Task: estimate the r²SCAN+rVV10 result for SnCuO2 (P4mm).
Answer: density of states within about 0.2 eV of the Fermi level 0.377 states/eV per atom and mean Fermi velocity 3.727 10⁵ m/s

Task: estimate the GGA-PBEsol result for Ru3Co3Ni (R3m) (-1.5% uniaxial strain along [0001]).
Answer: density of states within about 0.2 eV of the Fermi level 1.425 states/eV per atom, spin polarisation near the Fermi level -22.94 %, largest spin moment on one atom 1.401 μB, energy relative to the unstrained cell 3.835 meV/atom and uniaxial stress, positive in tension -6.798 GPa